Within GGA-PBEsol, MgHg2 [I4/mmm] is found to have an ω_log of 5.5 meV, a clean-limit London penetration depth of 35 nm, a coherence length ξ of the defect-free superconductor of 3636 nm and a λ × mean-squared phonon energy of 43 meV².
Within GGA-PBEsol, GaZnLi2 [F-43m] is found to have an ω_log of 18.8 meV, a clean-limit London penetration depth of 31 nm, a coherence length ξ of the defect-free superconductor of 11128 nm and a λ × mean-squared phonon energy of 233 meV².
Nb6CO2 [P-31m] was studied in GGA-PBEsol, where its ω_log equals 20.0 meV, its clean-limit London penetration depth equals 61 nm, its coherence length ξ of the defect-free superconductor equals 74 nm, its superconducting gap anisotropy on the Fermi surface equals 23 % and its λ × mean-squared phonon energy equals 504 meV².
Within GGA-PBEsol, CuTlInGa3 [P4/nmm] is found to have an ω_log of 6.2 meV, a clean-limit London penetration depth of 38 nm, a coherence length ξ of the defect-free superconductor of 366 nm, a superconducting gap anisotropy on the Fermi surface of 42 % and a λ × mean-squared phonon energy of 85 meV².
rock-salt tin antimonide was studied in GGA-PBEsol, where its ω_log equals 10.2 meV, its clean-limit London penetration depth equals 28 nm, its coherence length ξ of the defect-free superconductor equals 739 nm, its superconducting gap anisotropy on the Fermi surface equals 35 % and its λ × mean-squared phonon energy equals 79 meV².
Al2Zn [P-3m1] was studied in GGA-PBEsol, where its ω_log equals 17.5 meV, its clean-limit London penetration depth equals 24 nm, its coherence length ξ of the defect-free superconductor equals 759 nm, its superconducting gap anisotropy on the Fermi surface equals 27 % and its λ × mean-squared phonon energy equals 309 meV².
CrB-type YGe was studied in GGA-PBEsol, where its ω_log equals 16.9 meV and its λ × mean-squared phonon energy equals 93 meV².
Zr3Ru3As2P [P-62m] was studied in GGA-PBEsol, where its ω_log equals 14.4 meV, its clean-limit London penetration depth equals 90 nm, its coherence length ξ of the defect-free superconductor equals 18 nm, its superconducting gap anisotropy on the Fermi surface equals 31 %, its λ × mean-squared phonon energy equals 317 meV² and its defect-free depairing current density j_dp equals 70 MA/cm².